rev-vdW-DF2 predicts that SiF-covered Ni/Si-terminated NiSi(010) (b < a < c setting) (1.16 nm² surface supercell) (remark: not checked against measurements) has an average formation energy per adsorbate at a coverage of 0.9 nm⁻², relative to gas-phase HF, SiH₄ and H₂ of -2.10 eV, an average formation energy per adsorbate at a coverage of 6.9 nm⁻², relative to gas-phase HF, SiH₄ and H₂ of -2.19 eV, an average formation energy per adsorbate at a coverage of 8.7 nm⁻², relative to gas-phase HF, SiH₄ and H₂ of -1.90 eV, an average formation energy per adsorbate at a coverage of 10.4 nm⁻², relative to gas-phase HF, SiH₄ and H₂ of -1.69 eV, an average formation energy per adsorbate at a coverage of 12.1 nm⁻², relative to gas-phase HF, SiH₄ and H₂ of -1.51 eV and an average formation energy per adsorbate at a coverage of 13.0 nm⁻², relative to gas-phase HF, SiH₄ and H₂ of -1.39 eV.
r2SCAN-D4//ωB97X-D3(BJ) predicts that the gas-phase dissociative ionization e⁻ + InMe2(dmp) → InMe(dmp) + CH3⁺ + 2 e⁻ (dmp: 3-dimethylaminopropyl) (remark: not checked against measurements) has an Eth (thermochemical, 0 K) of 12.66 eV.
DFT-r2SCAN predicts that an O atom (bonded to 3 Ga; 3.35 Å from the defect) at an O vacancy holding one H (charge +1; as H on metal; the missing O was bonded to 3 Ga; nearest metals Ga at 1.8 Å, Ga at 2.2 Å, Ga at 2.3 Å, Ga at 2.8 Å and Ga at 3.4 Å) in amorphous In-Ga oxide (In:Ga = 1:5) (remark: such values missed their lab check; a learned potential made the glass) has a C_Q(¹⁷O) of 5.98 MHz and an asymmetry ηQ of the quadrupole coupling tensor of 0.47.
r2SCAN+rVV10 gives a shorted capacitor of tetragonal (P4mm) KNbO3 (001) between Ag(001) electrodes (17 cation planes thick, ending in NbO2, fcc Ag strained to fit the film, abrupt single-domain model, polarity named as it started, at the interface that the polarization points away from) (remark: not checked against measurements; the film lost most of its polarization as it relaxed) a surface density of contacts between the film's O and the electrode's Ag of 12.7 per nm², a d_min(O_film–Ag_electrode) of 2.48 Å, an average O(film)–Ag(electrode) contact distance of 2.48 Å, a surface density of contacts between the film's Nb and the electrode's Ag of 25.4 per nm², a d_min(Nb_film–Ag_electrode) of 3.37 Å and an average Nb(film)–Ag(electrode) contact distance of 3.37 Å.
dielectric-dependent range-separated hybrid r2SCAN predicts that Re on Zr's site in free-standing monolayer 1T-ZrS2 (remark: the defect holds the carrier little better than the perfect sheet does; such values missed their lab check) has a transition level ε(2+/+) measured from the VBM of 0.40 eV, a transition level ε(2+/+) measured down from the CBM of 2.46 eV and a charge-state transition energy E(+2/+1) on the absolute vacuum scale of -7.11 eV.
r2SCAN+rVV10 predicts that a surface Cu atom (bonded to 9 Cu, and to F of the adsorbate; level with the adsorbate-free surface's top heavy atom; one of 6 alike) beside reacted NF3 (split into FN (on Cu) and 2 × F (on Cu)) on pristine Cu(111) (surface coverage 1.14 nm⁻²) (remark: other products may be lower) has a Cu-Cu bond length (min) of 2.46 Å, a max. Cu-Cu bond distance of 2.62 Å and a r(Cu_surf–F_ads) of 2.03 Å.
transition-state theory with Eckart tunneling on ωB97M-V//ωB97X-D3(BJ) gives the gas-phase reaction Si(CH3)3(N(CH3)2) + Si(NH2)4 → Si(CH3)3(NH2) + Si(NH2)3(N(CH3)2) (second reactant: a molecular model of an amino group; surface modeled: silicon nitride) (remark: not checked against measurements) a common logarithm of the high-pressure limiting rate coefficient in cm³ molecule⁻¹ s⁻¹ at 100 °C of -32.9, a common logarithm of the high-pressure limiting rate coefficient in cm³ molecule⁻¹ s⁻¹ at 200 °C of -29.6, a common logarithm of the high-pressure limiting rate coefficient in cm³ molecule⁻¹ s⁻¹ at 300 °C of -27.4 and a common logarithm of the high-pressure limiting rate coefficient in cm³ molecule⁻¹ s⁻¹ at 400 °C of -25.9.
DFT-HSE06 predicts that a substitutional tantalum dopant (Ta_Si) in Si (charge 0, spin 1/2, about D2d symmetry, nucleus: Si with 4 Si at 2.35 to 2.36 Å, 3.88 Å from the atom with the most spin, mean of 4 alike) (remark: the isotropic part lacks core polarization) has an isotropic part of the ²⁹Si hyperfine tensor of -1.19 MHz and a ²⁹Si anisotropic hyperfine parameter b (with A∥ = a + 2b) of 0.11 MHz.